Calculations on a neutral Sb vacancy (V_{Sb}) (next to 1 Se and 5 Te) in triclinic ordered Sb2Se0.5Te2.5 [P-1] (30-atom cell, from the pure elements) with PBE+D3(BJ) yield a defect formation energy of 1.58 eV.
Calculations on cubic Y4BiSb3 [Pm-3m] with MACE-MPA-0 (machine-learned potential) yield a shear modulus (Hill average) of 34.14 GPa, a Young's modulus (Hill average) of 85.27 GPa, a highest zone-centre vibration of the computed cell of 161.5 cm⁻¹, an energy of mixing from YBi and YSb in the Fm-3m structure of 4.479 meV/atom, a Poisson's ratio (Hill average) of 0.249 and a longitudinal speed of sound in a polycrystal of 4.020 km/s.
With MACE-MPA-0+D3(BJ) (machine-learned potential), we obtain for orthorhombic Be6ZnCdO8 [Imm2] a bulk modulus of 149 GPa.
Calculations on cubic Ba2ZrTiO6 [Fm-3m] with LDA yield a volume of 13.3 Å³/atom.